Computed values

compound; symmetry; system; method; remark; result
Zr₄O; #148; -; DFT (r2SCAN); -; "shear modulus 60 GPa; Young's modulus 156 GPa"
BiRuO₄; #2; -; DFT (r2SCAN); -; theoretical least direct gap 0.70 eV
Sc₃InS; #62; (201) slab; RPBE; -; adsorption energy of N by RPBE -2.64 eV
SrPd₃Cu₂; #191; -; r2SCAN+rVV10; -; volume 17.2 Å³/atom
Ba₈Sr₇Bi₈In₈RhO₄₈; #1; -; B3LYP; -; net magnetic moment 0.00 μB/atom
Ho₅Tl₂Ga; #140; -; DFT (r2SCAN); "4f moments left out; the magnetic order is undecided"; net magnetic moment 0.12 μB/atom
MgSeO₄; #63; (111) slab; r2SCAN+rVV10; -; surface energy 0.79 J/m2
Zr₄CoAg; #123; (102) slab; DFT (r2SCAN); -; surface energy 1.89 J/m2
Bi2Mg4O9; P-3c1; interstitial Co; the study of a defect (r2SCAN, against HSE06's band edges); -; "defect's formation energy in mid-gap, under the growth that favours it 0.67 eV; interstitial's formation energy in mid-gap, from its element -2.72 eV"
Sc₂TiN₃; #139; (001) slab; r2SCAN+rVV10; -; work function 2.08 eV
Cr3Si-type Nb₃Sb; -; (310) slab; DFT-PBEsol; -; surface energy 2.33 J/m2
Ag7Cu(P2O7)4; C2; -; DFT (r2SCAN); -; "largest atomic moment 0.71 μB; magnetisation 0.00 T"